First-principles data

crystal, symmetry, case, method, remark, result
Chevrel phase CaMo₆S₈, -, "Cl_S (next to 1 Ca and 3 Mo), 1 in every 16 substituted", HSE06, doubtful: it includes the strain energy of another functional's geometry, substitution energy -0.46 eV
Rb₂BaO₂, "C2/m, monoclinic", "Y_Ba, 1 in every 7 substituted", SOGGA11, -, calculated energy gap between occupied and unoccupied states 0.000 eV
La₂Pt₃AgSn₄, "P4̄m2, tetragonal", -, r²SCAN, -, length of lattice vector a 4.622 Å; lattice constant c 10.79 Å
Rh₂CoSe₆, "C2/m, monoclinic", -, PBEsol, -, volume per atom 17.9 Å3/atom
AgIn₃P₂Se₂, "P4̄m2, tetragonal", "Te_P, 1 in every 8 substituted", PBEsol, -, calculated energy gap between occupied and unoccupied states 0.000 eV
Ni₂AuAgSn₄, "C2/m, monoclinic", -, MACE-MPA-0 (machine-learned potential), -, volume per atom 20.5 Å3/atom
In₆P₂As₃Sb, "P1, triclinic", "neutral V_In (site 3 of 6), 24-atom cell, chemical potentials of the pure elements", LDA, doubtful: it includes the strain energy of another functional's geometry, defect formation enthalpy ΔH_f 2.53 eV
Nb₂Au₃ (110) surface, "I4/mmm, tetragonal", 4.1 Å thick film, PBEsol, -, work function 4.55 eV
RbMgSbBr₆ (112̄0) surface, "P312, trigonal", 7.1 Å thick film, PET-OMat-S (machine-learned potential), -, surface energy per unit area 0.08 J m-2
Hg₂Zn₃Se₃Te₂ (010) surface, "Cm, monoclinic", 6.3 Å thick film, HSE06, -, mean nearest-neighbour distance 2.511 Å; vertical distance between the film's topmost and bottommost nuclei 4.945 Å; minimum nearest-neighbour distance 2.399 Å
NbAu2, P6/mmm, "(11-20) surface, 11.6 Å film", r²SCAN+SOC, -, average DOS within approximately ±0.2 eV of the Fermi level 0.837 states/eV per atom
Ba₂Rh₃IrSn₄, "P4̄m2, tetragonal", "Sb_Sn (site 2 of 3), 1 in every 16 substituted", mBEEF, -, average DOS within approximately ±0.4 eV of the Fermi level 0.606 states/eV per atom